{"compound": "zinc metasilicate", "space_group": "C2/m", "system": "-1.5% uniaxial deformation along [010]", "method": "PET-OMat-S (machine-learned potential)", "energy relative to the unstrained cell [meV/atom]": 2.130, "uniaxial stress, positive in tension [GPa]": -4.649}
{"compound": "ordered Sn0.25Ge0.25Si0.5O2", "space_group": "Imm2", "method": "DFT-LDA", "calculated smallest direct gap [eV]": 2.562}
{"compound": "ordered Sc0.6In0.2Al0.2N", "space_group": "I4mm", "method": "LAK", "calculated band gap [eV]": 0.97}
{"compound": "Co1 Mn1 Ni3 Pd3", "space_group": "P4mm", "system": "+1% uniaxial deformation along [001]", "method": "DFT (PBE)", "magnetic moment [μB per atom]": 1.04}
{"compound": "As2 B3 In1 N2", "space_group": "P3m1", "method": "GFN1-xTB (tight binding)", "density of states within about 0.2 eV of the Fermi level [states/eV per atom]": 0.198}
{"compound": "Mo3 Ru4", "space_group": "R-3m", "method": "PET-OMat-S (machine-learned potential)", "lowest optical phonon at the zone centre (negative if imaginary) [cm⁻¹]": 54.84}
{"compound": "Ag2 Au1 In3 Sn2", "space_group": "Pm", "system": "at the lattice parameters of Ag2CuIn3Sn2", "method": "TPSS", "density of states within about 0.2 eV of the Fermi level [states/eV per atom]": 0.349}
{"compound": "FeB-type titanium monosilicide", "system": "(001) in-plane biaxial strain of +3.6%, no out-of-plane cell relaxation", "method": "r2SCAN meta-GGA", "energy relative to the unstrained cell [meV/atom]": 39.28, "mean in-plane stress, positive in tension [GPa]": 11.20}